DFT results

With PBEsol on r2SCAN+rVV10 geometries, we obtain for a shorted metal-ferroelectric-metal structure of Pca2_1 ZrO2(001) with Mo(110) as top and bottom electrodes (8 cation planes thick, bcc Mo strained to fit the film, abrupt single-domain model, polarization counted from cubic fluorite, with 1 O removed for each outermost cation at its top interface, polarized toward the top interface) (remark: not checked against measurements) an out-of-plane electric field in the film (negative if it opposes the polarization) of -4.2 MV/cm. Calculations on the reaction Rh(PF3)* → Rh* + PF3* on Si-terminated MnP-type RhSi(011) (axes b < a < c) precovered with 15.2 Si per nm² (periodic surface cell of 1.58 square nanometres) with optB88-vdW//rev-vdW-DF2 (remark: the same calculation in rev-vdW-DF2 missed its lab check on clean surfaces' barriers; the surface itself rearranges; only an estimate, as no saddle converged; it binds differently on the clean surface) yield an energy of the transition state less that on the clean surface, both relative to the gas of -1.06 eV. With r²SCAN, we obtain for an O atom (bonded to 4 Ga at 1.85 to 2.25 Å) in non-crystalline In-Ga oxide of metal composition In:Ga = 1:1 (quenched structure 5, no defects) (remark: such values missed their lab check; a learned potential made the glass) a quadrupole coupling C_Q of ¹⁷O of 3.72 MHz and a field-gradient asymmetry η of 0.46. With r2SCAN+rVV10, we obtain for rock-salt Zn0.67Mg0.33O with 4.17% Ge substitution and 4.17% compensating cation vacancies (both per cation site) (relaxed lattice parameters and positions (zero stress), one Zn28Mg16Ge2O48 SQS, no configurational averaging) a volume per cation site of 18.90 Å³. With r2SCAN-D4/SMD//B3LYP-D4, we obtain for the aqueous oxidation of the Ge-Si bond of GeHF2-SiH3 (a cluster model of SiGe) by HO2⁻ (3 further explicit waters, etchant at 1 mol/L, multistep oxidation) (remark: this method missed its lab check; counts from a minimum that may not be reached; ωB97M-V's barriers for Ge and SiGe are far above those from measured etch rates) a Gibbs energy barrier at 25 °C (largest rise from the reactants or any minimum reached first, even off the path) of 59.9 kJ/mol and a log10 of the Eyring rate per bond in s⁻¹ (25 °C, 1 mol/L of etchant) of 2.3. Calculations on HfN (space group Fm-3m) (in shear on (110) along [1-10], other stresses relaxed) with PBEsol (remark: past the first instability in r2SCAN) yield a true shear stress (at 10.5% shear strain) of 24.6 GPa, a true shear stress (at 14% shear strain) of 27.7 GPa, a true shear stress (at 16.3% shear strain) of 28.1 GPa, a true shear stress (at 17.5% shear strain) of 28.1 GPa, a true shear stress (at 19.2% shear strain) of 27.4 GPa and a true shear stress (at 21% shear strain) of 27.0 GPa. Calculations on a shorted capacitor of tetragonal (P42/nmc) ZrO2 (100) between O-ended RuO2(100) electrodes (8 cation planes thick, clamped to the polar phase's lattice, pseudocubic indices, fourfold axis in the plane along the polar phase's long axis, rutile RuO2 strained to fit the film, single domain, at the wider of its two interfaces) with r2SCAN+rVV10 (remark: not checked against measurements; an electrode reconstructed; an interface reacted) yield an areal density of contacts from the film's Zr to the electrode's Ru of 15.0 per nm², a shortest length of contacts from the film's Zr to the electrode's Ru of 2.87 Å and a mean length of contacts from the film's Zr to the electrode's Ru of 3.34 Å. Calculations on interstitial vanadium diffusion in NiSi2 (space group Fm-3m, #225) with RPBE on r2SCAN geometries (remark: not checked against measurements; a lower path may be missing) yield a migration barrier (in all three dimensions) of 4.94 eV and a solution energy at the highest saddle (against bulk V) of 4.44 eV.